{"compound": "a-Si3N4 with 4.3 NH2/nm² and 4.3 NH/nm²", "system": "reaction [C5H7O2]* + Mo(CO)6 → [C5H7O2]Mo(CO)5* + CO at a full inhibitor layer of acetylacetone (enol) (bound by Hacac + NH2* → C5H7O2* + NH3; 3.4 per nm²), less one molecule per cell,, 1.16 nm² cell, gas at 10 Pa", "method": "transition-state theory on ωB97M-V//r²SCAN+rVV10", "remark": "not checked against measurements; an unconfirmed saddle; its edge-sharing tetrahedra may be unusually reactive; one patch of a glass that a learned potential made; the slab has a lower form; with estimated vibrations", "log10(net TOF / s⁻¹) at 150 °C, without competing reactions": -8.4, "log10(net TOF / s⁻¹) at 250 °C, without competing reactions": -6.8, "log10(net TOF / s⁻¹) at 350 °C, without competing reactions": -5.7}
{"compound": "methylated amorphous SiO2 (a model of SiOCH), with 2.8 Si-CH3 and 1.4 OH per nm², carrying the product of O-H* + Mo(NtBu)2(NMe2)2 → O-Mo(NtBu)2(NMe2)* + HNMe2", "system": "reaction Mo(NtBu)2(NMe2)* + H2 → MoH(NtBu)2* + HNMe2, 1.45 nm² cell, gas at 10 Pa", "method": "transition-state theory on optB88-vdW//r²SCAN+rVV10", "remark": "not checked against measurements; one patch of a glass that a learned potential made; the reference surface relaxed to a lower form; the slab may have a lower form", "log10(net TOF / s⁻¹) at 150 °C, without competing reactions": -13.3, "log10(net TOF / s⁻¹) at 250 °C, without competing reactions": -10.3, "log10(net TOF / s⁻¹) at 350 °C, without competing reactions": -8.2, "log10(net TOF / s⁻¹) at 450 °C, without competing reactions": -6.7}